DFT results

Crystal; System; Functional; Product-state bond length of the newly formed Si–Si bond [Å]; Bond distance of the new Si-H bond in the product state [Å]
(110) face of silicon capped with hydrogen atoms; "reaction SiH4(g) + H* → SiH3* + H2(g) (exchange with a surface group; the molecule's Si atom gives one of its own H atoms to the leaving group, and takes the surface's) at a surface Si atom, 1.25 nm² slab cell"; r2SCAN+rVV10; 2.35; 1.48